{"compound": "wz-ZnO with Ce and compensating vacancies on 2.08% and 2.08% of the cation lattice sites, respectively", "system": "stress-free, one Zn46CeO48 SQS, most favourable unconstrained ferroelectric reversal path identified in a cell of 48 f.u.", "method": "r2SCAN+rVV10", "saddle-point volume per cation site [Å3]": 23.97, "c/a ratio at the saddle point": 1.626, "calculated VBM–CBM gap (at the transition state) [eV]": 1.2}
{"compound": "free-standing (201) slab of antipolar orthorhombic (Pbca) Hf0.5Zr0.5O2 with 8 cation layers", "system": "3 H2O adsorbed on each side of the slab per 75 Å² cell, Hf and Zr on alternating planes, indexed to a 10.0 × 5.2 × 5.1 Å bulk cell", "method": "one-shot HSE06 on r2SCAN+rVV10 orbitals and geometries", "remark": "not checked against measurements; sensitive to the arrangement of H; the k-mesh can miss a band edge", "E_vac − E_CBM(bulk) at the surface with the higher vacuum level [eV]": 2.35, "electron affinity χ of the lower-E_vac face, referenced to the bulk conduction band minimum [eV]": 2.00}
{"compound": "rutile SnO2", "system": "osmium incorporated on the tin sublattice (OsSn), charge +3, spin 1/2, about D2h symmetry, nucleus: O with 3 Sn at 2.05 to 2.08 Å, 3.61 Å from the atom with the most spin, mean of 4 alike", "method": "r2SCAN on HSE06 geometries", "remark": "in a test radical the isotropic part was over 25% off the all-electron value", "isotropic ¹⁷O HFCC [MHz]": -1.16, "¹⁷O anisotropic hfi parameter (A∥ − a)/2 [MHz]": -0.91}
{"compound": "N2O at the clean hexagonal La2O3(0001) surface", "system": "adsorbed without dissociation, 0.83/nm²", "method": "RPBE-D3//r2SCAN+rVV10", "adsorption energy (negative if bound) [eV]": -0.19}
{"compound": "a-InZnO (In:Zn = 5:1)", "system": "O atom (bonded to 4 In; 3.56 Å from the defect) at an O vacancy holding two H (charge +2; as one H on metal and a hydroxyl; the missing O was bonded to 3 In; nearest metals In at 2.0 Å, In at 2.3 Å, In at 2.7 Å, Zn at 2.8 Å and In at 3.5 Å)", "method": "LAK on r2SCAN geometries", "remark": "such values missed their lab check; a learned potential made the glass", "¹⁷O QCC (C_Q) [MHz]": 1.92}
{"compound": "Ga/V co-substituted Pca2₁ HfO2 (Ga on 9.38% of cation sites, V on 9.38% of cation sites)", "system": "stress-free, one Hf26Ga3V3O64 SQS, monodomain, 1 = long axis, 3 = polarization direction with fluorite as the nonpolar reference", "method": "r2SCAN+rVV10", "remark": "not checked against measurements", "piezoelectric tensor component e31 [C m⁻²]": -3.37, "piezoelectric tensor component e32 [C m⁻²]": -1.99, "piezoelectric tensor component e15 [C m⁻²]": -0.67, "piezoelectric tensor component e24 [C m⁻²]": 0.62}
{"compound": "cubic HfC", "space_group": "Fm-3m", "system": "yttrium diffusing by the vacancy mechanism, Hf-site substitutional–vacancy pair, vacancy also on the Hf site", "method": "r2SCAN meta-GGA", "QB(Y, TS) from Bader charge analysis [e]": 1.72, "magnetic moment of Y at the transition state [μ_B]": 0, "relaxation volume at the saddle point [Å3]": 11.1, "minimum Y-C distance at the transition state [Å]": 2.37}
{"compound": "pristine rutile TiO2(110)", "system": "adsorbed product of the step ZnEt2 → ZnEt* + Et*, 0.87 nm⁻² coverage", "method": "r2SCAN on r2SCAN+rVV10 geometries", "remark": "the product may have lower forms", "adsorbate-induced vacuum level shift relative to the adsorbate-free surface [eV]": -0.63}
{"compound": "the reaction CH3C(C)C(CH)CH3* → CH3C(C)C(C)CH3* + H* on Al/Ru-terminated RuAl(110)", "method": "harmonic transition-state theory on RPBE//rev-vdW-DF2", "log₁₀ of the forward rate constant kf (s⁻¹) at 200 °C": 12.1, "log₁₀ of the forward rate constant kf (s⁻¹) at 300 °C": 12.4, "log₁₀ of the forward rate constant kf (s⁻¹) at 400 °C": 12.5, "log10 of the backward rate constant in site⁻¹ s⁻¹ at 300 °C and unit coverages": 8.3}
{"compound": "hydroxyl-terminated monoclinic HfO2(-111) with 2.3 terminal and 2.3 bridged OH per nm²", "system": "band of the Hf-O stretch of OH bonded to two Hf (the lower in wavenumber of 2 such; one mode per cell) at the reacting site before the step O-H* + O-HfCl3* → (O)2HfCl2* + HCl (earlier: HfCl4 binds at O-H and loses Cl as HCl), computational cell 1.3 nm² in area", "method": "GGA-PBEsol", "mean length of the bonds involved in the stretch [Å]": 2.143}
{"compound": "bare monoclinic ZrO2(-111)", "system": "C atom (bonded to 2 H, C and Zn, and to Zr of the surface) of intact adsorbed ZnEt2, coverage 0.75 per nm²", "method": "r2SCAN ΔSCF on r2SCAN+rVV10 geometries", "remark": "not checked against measurements", "C 1s binding energy shift referenced to C bonded to 2 H, C and Zn in gaseous diethylzinc [eV]": -0.93, "initial-state C 1s shift relative to C bonded to 2 H, C and Zn in diethylzinc vapour [eV]": 0.38, "final-state (screening) part of the C 1s shift (relative to C bonded to 2 H, C and Zn in gaseous ZnEt2) [eV]": -1.31}
{"compound": "tetragonal MoSi2", "space_group": "I4/mmm", "system": "freestanding 2.94 nm (110) film, 13 atomic layers thick, top surface covered by an ordered nitrogen overlayer at 5.6 atoms nm⁻², T = 300 K, current ∥ [1-1-1]", "method": "r2SCAN meta-GGA", "remark": "not checked against measurements", "Sharvin conductance per unit width with EF shifted by -0.2 eV [G₀/nm]": 5.20, "Sharvin conductance per unit width with EF shifted by -0.1 eV [G₀/nm]": 5.32, "Sharvin conductance per unit width with EF shifted by +0.1 eV [G₀/nm]": 7.74, "Sharvin conductance per unit width with EF shifted by +0.2 eV [G₀/nm]": 7.74}
{"compound": "the reaction SiH3N(CH3)2* → N(CH3)2* + SiH3* on Si-terminated PtSi(011) (axes b < a < c) precovered with 3.8 CH3 per nm²", "system": "1.58 nm² cell", "method": "harmonic transition-state theory on rev-vdW-DF2", "remark": "this method missed its lab check on clean surfaces' barriers; may be too fast, as any rise to the separated fragments isn't counted", "log₁₀ of the forward rate constant kf (s⁻¹) at 200 °C": 8.5, "log₁₀ of the forward rate constant kf (s⁻¹) at 300 °C": 9.2, "log₁₀ of the forward rate constant kf (s⁻¹) at 400 °C": 9.6}
{"compound": "a Ge vacancy near the interface of HfO2/SiO2 on Si0.75Ge0.25(001) strained to Si", "system": "7.3 Å into the Si0.75Ge0.25 from interface 4, the lower (001) face of Si0.75Ge0.25 against SiO2, at a site bonded to 1 Ge + 3 Si, Fermi level at the VBM of Si0.75Ge0.25, against Ge", "method": "HSE06 hybrid DFT", "remark": "one site in one model; the defect moves or rebonds away from this site; not converged with the cell's size; not checked against measurements", "formation energy (q = -1) [eV]": 3.69, "formation energy (q = -2) [eV]": 4.27}
{"compound": "wurtzite AlN with Mg on 6.25% of the cation sites and compensating vacancies on 2.08% of the N sites", "system": "stress-free, one quasi-random Al45Mg3N47 cell, uniform polarization reversal through the layered hexagonal structure", "method": "DFT-LDA", "spontaneous polarization Ps (half the switched charge along c) [μC/cm²]": 128.4}
{"compound": "In at the coincidence-site-lattice interface Ru(0001)/β-Si3N4(0001)", "system": "most open Ru site, solute density 1/1.58 nm⁻², coincidence cell 25:3, twist 30°, ε(Si3N4) = 2.6%, 2.6%", "method": "r2SCAN meta-GGA", "remark": "not checked against measurements; an idealized interface, with no sites tried inside the Si3N4", "E_seg vs. substitutional solute in bulk Ru (E_seg < 0: segregation favored) [eV]": -1.43}